Computed values

At the r2SCAN+rVV10 level, an F atom (in F5W; bonded to W; F-W 1.87 Å) of the adsorbed product of the step WF6 → WF5* + F* on bare wurtzite ZnO(10-10) surface (at a coverage of 0.75/nm²) (remark: the product may have lower forms) shows a height above the adsorbate-free surface's top heavy atom of 3.8 Å.

According to r2SCAN+rVV10, a Cl atom (in Cl3Si; bonded to Si, and to Zr of the surface; Cl-Si 2.26 Å, Cl-surface Zr 2.66 Å) of the adsorbed product of the step SiCl3* → SiCl2* + Cl* (earlier: Si2Cl6 dissociates at its bond to SiCl3; SiCl3 = trichlorosilyl) on bare monoclinic ZrO2(-111) (coverage 0.75 per nm²) (remark: the product may have lower forms) has a height above the adsorbate-free surface's top heavy atom of 1.3 Å.